Simulation summary

We ran transition-state theory on HSE06-D3(BJ)//r2SCAN+rVV10 with a ωB97M-V cluster correction on the reaction Si-N-H* + AlCl3 → Si-N-AlCl2* + HCl (next cycle's ligand exchange; following N-H* + SiCl4 → N-SiCl3* + HCl and then N-SiCl3* + NH3 → N-SiCl2(NH2)* + HCl and then N-SiCl2(NH2)* + NH3 → N-SiCl(NH2)2* + HCl and then N-SiCl(NH2)2* + NH3 → N-Si(NH2)3* + HCl; the grafted Si is bonded to one NH of the surface) on β-Si3N4(0001) functionalized with 6.0 NH2 and 6.0 NH per square nanometer (1.50 nm² cell) (remark: r2SCAN+rVV10 missed its lab check on barriers; the products lie above the transition state) and found that its log10 of the rate constant of crossing the barrier in s⁻¹ (from the adsorbed state, 100 °C) is 1.3, its log10 of the rate constant of crossing the barrier in s⁻¹ (from the adsorbed state, 200 °C) is 3.6, its log10 of the rate constant of crossing the barrier in s⁻¹ (from the adsorbed state, 300 °C) is 5.1 and its log10 of the rate constant of crossing the barrier in s⁻¹ (from the adsorbed state, 400 °C) is 6.2. When the reaction O-SiH2Me* + O3 → O-SiH2(OOOMe)* (oxidant's insertion; following O-H* + SiH3Me → O-SiH2Me* + H2; the grafted Si is bonded to one O of the surface) on α-cristobalite SiO2(101) with 4.9 single silanols per nm² (1.63 nm² cell) is calculated with transition-state theory on r2SCAN+rVV10 (remark: not checked against measurements; a lower path may exist; one determinant describes ozone poorly), the log10 of the rate constant of crossing the barrier in s⁻¹ (from the adsorbed state, 300 °C) is 5.3 and the log10 of the rate constant of crossing the barrier in s⁻¹ (from the adsorbed state, 400 °C) is 6.3. We ran transition-state theory on HSE06-D3(BJ)//r2SCAN+rVV10 on the reaction Ga(CH3)2* + H* → GaCH3* + CH4(g) (elimination from an adsorbed fragment; the group's CH3 leaves with the other site's H, and its Ga atom bonds to that site) at two bonded surface atoms (Si-Ga(CH3)2 and Si-H) on otherwise H-covered Si(110) (1.25 nm² cell) (remark: not checked against measurements) and found that its log10 of the rate constant of crossing the barrier in s⁻¹ (400 °C) is -2.5, its log10 of the rate constant of crossing the barrier in s⁻¹ (600 °C) is 1.1, its log10 of the rate constant of crossing the barrier in s⁻¹ (800 °C) is 3.3 and its log10 of the rate constant of crossing the barrier in s⁻¹ (1000 °C) is 4.8. We ran transition-state theory on ωB97M-V//r2SCAN+rVV10 on the ligand transfer F* + HCOOH → HCOO* + HF, which hands HCOO to a top Hf atom (originally bonded to 6 F) on HfF4 (100) (1.52 nm² cell) (remark: r2SCAN+rVV10 missed its lab check on barriers; the products lie above the transition state) and found that its log10 of the rate constant of crossing the barrier in s⁻¹ (from the adsorbed state, 150 °C) is -1.5, its log10 of the rate constant of crossing the barrier in s⁻¹ (from the adsorbed state, 250 °C) is 1.2 and its log10 of the rate constant of crossing the barrier in s⁻¹ (from the adsorbed state, 350 °C) is 3.0. When the reaction CH3* + H* → CH4(g) (recombinative desorption) at two bonded surface atoms (Ga-CH3 and As-H) on otherwise clean GaAs(110), strained by −1.5% in its plane (1.31 nm² cell) is calculated with transition-state theory on r2SCAN+rVV10 (remark: this method missed its lab check on barriers; a higher saddle may lie on the way), the log10 of the rate constant of crossing the barrier in s⁻¹ (400 °C) is 2.0, the log10 of the rate constant of crossing the barrier in s⁻¹ (550 °C) is 4.0 and the log10 of the rate constant of crossing the barrier in s⁻¹ (700 °C) is 5.4. When the etch step (*Ge)(*GeH)2GeF + HF(g) + HF(g) → (*GeH)2GeF2 + *GeH + HF(g) (HF breaking the Ge-Ge back bond, with a second HF as the proton's relay) on Ge(110):H (1 H per top Ge) (1.36 nm² cell) is calculated with transition-state theory on r2SCAN+rVV10 (remark: this method missed its lab check on barriers; the relay never takes the proton), the log10 of the rate constant of crossing the barrier in s⁻¹ (from the adsorbed state, 25 °C) is -17.1, the log10 of the rate constant of crossing the barrier in s⁻¹ (from the adsorbed state, 250 °C) is -4.5 and the log10 of the rate constant of crossing the barrier in s⁻¹ (from the adsorbed state, 600 °C) is 2.2. We ran transition-state theory on r2SCAN+rVV10 on the ligand transfer F* + MoO2Cl2 → Cl* + MoO2FCl, which hands Cl to a top La atom (originally bonded to 9 F) on LaF3 (0001) (1.33 nm² cell) (remark: this method missed its lab check on barriers; a higher saddle may lie on the way; a lower path may exist; the products lie above the transition state) and found that its log10 of the rate constant of crossing the barrier in s⁻¹ (from the adsorbed state, 150 °C) is 10.0, its log10 of the rate constant of crossing the barrier in s⁻¹ (from the adsorbed state, 250 °C) is 10.4 and its log10 of the rate constant of crossing the barrier in s⁻¹ (from the adsorbed state, 350 °C) is 10.8. When the reaction O-AlH2(NEtMe2)* + H2O → O-AlH(OH)(NEtMe2)* + H2 (co-reactant's ligand exchange; following O-H* + AlH3(NEtMe2) → O-AlH2(NEtMe2)* + H2; the grafted Al is bonded to one O and one OH of the surface) on hydroxylated α-Al2O3(0001), with 15.3 bridging OH per nm² (1.37 nm² cell) is calculated with transition-state theory on HSE06-D3(BJ)//r2SCAN+rVV10 (remark: r2SCAN+rVV10 missed its lab check on barriers; other bonds change too), the log10 of the rate constant of crossing the barrier in s⁻¹ (from the adsorbed state, 300 °C) is 8.2 and the log10 of the rate constant of crossing the barrier in s⁻¹ (from the adsorbed state, 400 °C) is 8.9. We ran transition-state theory on rev-vdW-DF2//r2SCAN+rVV10 on the reaction SiH3(NiPr2) → SiH3* + NiPr2* (dissociative adsorption) on bare InP film surface, (110) orientation (1.47 nm² cell) (remark: r2SCAN+rVV10 missed its lab check on barriers; a lower path may exist) and found that its log10 of the rate constant of crossing the barrier in s⁻¹ (from the adsorbed state, 100 °C) is -3.0, its log10 of the rate constant of crossing the barrier in s⁻¹ (from the adsorbed state, 200 °C) is 0.3, its log10 of the rate constant of crossing the barrier in s⁻¹ (from the adsorbed state, 300 °C) is 2.4 and its log10 of the rate constant of crossing the barrier in s⁻¹ (from the adsorbed state, 400 °C) is 3.9. When the etch step *TaO + *F → TaOF(g) (the Ta is an adatom, and takes F from the terrace) on Ta(110) with 7.3 F/nm² on the terrace (1.23 nm² cell) is calculated with transition-state theory on rev-vdW-DF2//r2SCAN+rVV10 (remark: not checked against measurements; the products lie above the transition state), the log10 of the rate constant of crossing the barrier in s⁻¹ (25 °C) is 6.3, the log10 of the rate constant of crossing the barrier in s⁻¹ (250 °C) is 9.4 and the log10 of the rate constant of crossing the barrier in s⁻¹ (600 °C) is 11.0. When the reaction O-Ga(NMe2)2* + H2O → O-Ga(NMe2)(OH)* + HNMe2 (co-reactant's ligand exchange; following O-H* + Ga(NMe2)3 → O-Ga(NMe2)2* + HNMe2; the grafted Ga is bonded to one O and one OH of the surface) on hydroxylated rutile SnO2(110) with 4.7 terminal OH and 4.7 μ-OH per nm² (1.29 nm² cell) is calculated with transition-state theory on HSE06-D3(BJ)//r2SCAN+rVV10 (remark: r2SCAN+rVV10 missed its lab check on barriers; a barrierless path may exist; a structure isn't fully relaxed; charge probably enters the slab's conduction band, so it's sensitive to the k-mesh and method; sensitive to the slab's thickness; the products lie above the transition state; the reference surface relaxed to a lower form; the starting surface has a lower form; the surface rearranged as it relaxed), the log10 of the rate constant of crossing the barrier in s⁻¹ (from the adsorbed state, 100 °C) is 7.9, the log10 of the rate constant of crossing the barrier in s⁻¹ (from the adsorbed state, 200 °C) is 8.9, the log10 of the rate constant of crossing the barrier in s⁻¹ (from the adsorbed state, 300 °C) is 9.5 and the log10 of the rate constant of crossing the barrier in s⁻¹ (from the adsorbed state, 400 °C) is 10.0. We ran transition-state theory on HSE06-D3(BJ)//r2SCAN+rVV10 with a CCSD(T) cluster correction on the reaction Ge2H5* + H* → GeH2* + GeH4(g) (elimination from an adsorbed fragment; the group's GeH3 leaves with the other site's H, and its Ge atom bonds to that site) at two bonded surface atoms (Ge-Ge2H5 and Ge-H) on otherwise H-covered Si(110) (1.25 nm² cell) (remark: not checked against measurements; the saddle may be that of another motion; this method's largest rise lies between other states) and found that its log10 of the rate constant of crossing the barrier in s⁻¹ (400 °C) is -3.0, its log10 of the rate constant of crossing the barrier in s⁻¹ (600 °C) is 1.0, its log10 of the rate constant of crossing the barrier in s⁻¹ (800 °C) is 3.6 and its log10 of the rate constant of crossing the barrier in s⁻¹ (1000 °C) is 5.3. We ran transition-state theory on r2SCAN+rVV10 on the reaction Si2Cl6 → SiCl3* + SiCl3* (dissociative adsorption; SiCl3 = trichlorosilyl) on clean anatase TiO2(101) (1.16 nm² cell) (remark: this method missed its lab check on barriers) and found that its log10 of the rate constant of crossing the barrier in s⁻¹ (from the adsorbed state, 300 °C) is 2.1 and its log10 of the rate constant of crossing the barrier in s⁻¹ (from the adsorbed state, 400 °C) is 3.7.